Computed values

Within WC, potassium [Im-3m, no. 229] is found to have a density of electronic states g(E) within roughly 0.2 eV on either side of the Fermi level of 0.741 states/eV per atom, a Fermi velocity averaged over the Fermi surface of 8.362 10⁵ m/s, an arithmetic mean of the Voigt and Reuss shear moduli of 1.26 GPa, a Young's modulus (Voigt–Reuss–Hill average) of 3.37 GPa, an elastic constant C11 of 3.89 GPa and an elastic constant C12 of 3.21 GPa. Measurements on it find a shear modulus of 1.3 GPa (bcc), a Young's modulus of 3.4 GPa, a C11 of 3.715 GPa (single crystal) and a C12 of 3.14 GPa (cubic, single crystal, 295 K). H2 Hf1 Se1 [R3m, no. 160] was studied in vdW-DF2, where its lowest zone-centre optic mode frequency (negative when imaginary) equals 146.0 cm-1. Nb11 Ta1 [Cmmm, no. 65] was studied in hybrid DFT (HSE06), where its theoretical E_gap equals 0.00 eV. Within DFT-PBEsol, Mn3 N1 [P-6m2, no. 187] is found to have a Debye characteristic temperature from elastic data of 808.5 K. Ga1 H1 Si1 Sr1 [P3m1, no. 156] (-1.2% biaxial strain in the (10-10) plane) was studied in DFT-PBEsol (remark: without LO-TO splitting), where its highest optical phonon frequency at Γ equals 1115 cm-1. MnRu2Ga [R-3m] (-1.5% biaxial strain in the (10-10) plane) was studied in HSE12s, where its density of electronic states g(E) within roughly 0.4 eV on either side of the Fermi level equals 0.476 states/eV per atom, its DOS spin polarization near E_F equals -3.21 % and its max. atomic spin moment m_s equals 4.027 μ_B. Within TM, Al5 Ni2 Ti1 [Cm, no. 8] is found to have a theoretical E_gap of 0.00 eV. Ta4 V5 [I4/mmm, no. 139] was studied in hybrid DFT (HSE06), where its ΔH_f equals 0.03 eV per atom. Within GW (G₀W₀@HSE06), Pb5 Se6 Zn1 [C2/m, no. 12] (+1% uniaxial strain along [001]) is found to have a theoretical E_gap of 1.05 eV. Within N12-SX, a two-dimensional (2D) nanosheet of ordered GeSe0.5Te0.5 (-0.75% biaxial strain in its plane) (remark: doubtful: it relaxed to a cell whose proportions differ from the given one's by over 8%) is found to have an ionisation energy of 4.22 eV. Within DFT (r2SCAN), CdZrF6 [P-31c] is found to have an electron effective mass of 0.69 m₀. Within DFT (r2SCAN), Ag2 Mn1 O6 Se1 [R3, no. 146] (on the lattice of Ag2MnTeO6) is found to have an E_onset (α = 10 μm⁻¹) of 1.673 eV, a power reflection coefficient at 589 nm of 29.69 %, an index of refraction at 589 nm of 2.936, an imaginary part of the refractive index at 589 nm of 1.100, an index of refraction at 193 nm of 1.671 and an imaginary part of the refractive index at 193 nm of 0.846. Within DFT (r2SCAN), C5 Fe1 Se5 [C2/c, no. 15] (+2% biaxial strain in the (100) plane, other dimensions held) is found to have an electron effective mass of 2.83 m₀. cesium hexabromotantalate(V) [C2/m, no. 12] was studied in hybrid DFT (HSE06), where its ΔH_f equals -1.36 eV per atom. CS14 [R-3m] (-1.5% biaxial strain in the (0001) plane) was studied in DFT (LDA), where its electron effective mass equals 0.66 m₀. WAu5 [P-62m] (+1.2% biaxial strain in the (0001) plane) was studied in DFT (r2SCAN), where its density of electronic states g(E) within roughly 0.2 eV on either side of the Fermi level equals 0.543 states/eV per atom, its energy relative to the unstrained structure equals 3.940 meV atom⁻¹ and its mean in-plane normal stress in the tension-positive convention equals 3.110 GPa.